DFT results

Crystal; Space group; Case; Method; Remark; Result
W; Im-3m; (5 5 -2) surface, unreconstructed, vicinal to (110); PBEsol; not checked against measurements; surface energy γ 3.90 J/m2
free-standing (110) slab of tetragonal (P42/nmc) ZrO2 with 8 cation layers; -; 2 O removed from each face of the 26 Å² slab cell with 2 F added for each one, indexed using cell edges of 3.6, 3.6 and 5.2 Å; HSE06 on r²SCAN+rVV10 geometries; "not checked against measurements; it may have no barrier to the lower form; only metastable"; "surface energy γ (mean of both faces, relative to the crystal and free HF and H2O at 0 K) -1.38 J/m2; relative energy (references: monoclinic P21/c bulk, free HF and free H2O, 0 K) -189.0 meV per cation; reaction energy ΔE_r of the pristine film with HF, releasing H2O, per O replaced by 2 F (negative if favourable) -2.534 eV; unsigned vacuum potential jump ΔV_vac between opposite faces 0.01 eV; ionisation potential shift relative to the clean slab (measured from the bulk valence band maximum, averaged over the two faces) 0.09 eV"